DFT results

[DFT-r2SCAN] PtAu (R-3m): 5d-projected local density of states at the Fermi level per eV per platinum atom = 1.31, 5d-projected local density of states at the Fermi level per eV per gold atom = 0.15
[r2SCAN+rVV10 shifted to the HSE06 gap] Sc2BrCl2 (C2/m): 589 nm refractive index for polarization 35° off the c-axis = 1.21, index of refraction along b at a wavelength of 589 nm = 1.82, index of refraction at 16° to the a-axis for a wavelength of 589 nm = 1.92
[DFT-r2SCAN] Ca2Cu4AuAs3 (P-4m2): 3d-projected local density of states at the Fermi level per eV per calcium atom = 0.37, 3d-projected local density of states at the Fermi level per eV per copper atom = 0.11, 5d-projected local density of states at the Fermi level per eV per gold atom = 0.068, 4s-projected local density of states at the Fermi level per eV per arsenic atom = 0.014, 4p-projected local density of states at the Fermi level per eV per arsenic atom = 0.30
[r2SCAN+rVV10 shifted to the HSE06 gap] CsK2ZrCl8 (P2/m): index of refraction along a at a wavelength of 589 nm = 0.70, index of refraction along b at a wavelength of 589 nm = 1.77, RI (λ = 589 nm, ⊥ ab plane) = 1.77
[DFT-r2SCAN] YHfCu10 (Pmmm): interband imaginary permittivity ε″ at 3 eV = 9.7, interband imaginary permittivity ε″ at 5 eV = 6.3
[DFT-r2SCAN] NbMnCoRu (F-43m): mean Bader basin volume V_Bader of Nb = 13.2 Å^3, mean Bader basin volume V_Bader of Mn = 11.2 Å^3, mean Bader basin volume V_Bader of Co = 13.6 Å^3, mean Bader basin volume V_Bader of Ru = 18.5 Å^3
[r2SCAN+U] Na3CoSc3O8 (R-3m): average electron effective mass = 1.70 mₑ
[DFT-r2SCAN] HfO2 (Pca21): bulk modulus (K) = 222 GPa; vs lab value: HfO2 (PbCl2 type, Pnma): bulk modulus 340 GPa
[DFT-r2SCAN] HfZrTiNi4As4 (Pm): shortest Ni–As bond length = 2.31 Å, shortest Zr–As bond length = 2.61 Å, shortest Ti–As bond length = 2.65 Å, shortest Hf–As bond length = 2.70 Å
[DFT-r2SCAN] LuNiAl2 (Cmcm): real part of the dielectric function at 633 nm = -2.4, imaginary part of the dielectric constant at a wavelength of 633 nm = 21
[DFT-r2SCAN] CrRh4ZnGa2 (P4/mmm): ΔE_f = -0.59 eV per atom
[DFT-r2SCAN] YNi2Ir3 (P6/mmm) (remark: metallic, and in good metals electrons carry most of the heat): ratio of bulk modulus to shear modulus = 2.28, longitudinal wave velocity = 5.10 km s⁻¹, transverse acoustic velocity = 2.68 km s⁻¹, v_m = 3.00 km s⁻¹, Debye temperature θ_D = 358 K, minimum lattice thermal conductivity κ_min = 0.93 W m-1 K-1
[r2SCAN+rVV10] C5H7N3O2S (P21/c): nitrogen 2p occupation number per atom = 3.3, occupied N 2p band center relative to the valence band maximum = -6.11 eV, sulfur 3p occupation number per atom = 4.4, occupied S 3p band center relative to the valence band maximum = -1.48 eV
[DFT-r2SCAN] Cu5Ga (R32): product of resistivity and electron mean free path along the least favourable axis = 9.26 ×10⁻¹⁶ Ω m²
[DFT-r2SCAN] NiIr3 (R-3m): bare plasma frequency ω_pl = 7.85 eV, rms electron group velocity at E_F = 5.76 ×10⁵ m/s, electrical resistivity times electron MFP = 5.07 ×10⁻¹⁶ Ω m², minimum plasma frequency = 7.08 eV, largest principal value of ω_p = 8.21 eV, ρλ product along the best axis = 4.70 ×10⁻¹⁶ Ω m²
[DFT-r2SCAN] PbZrO3 (Pba2): valence-band separation E_v1 − E_v2 = 0.00 eV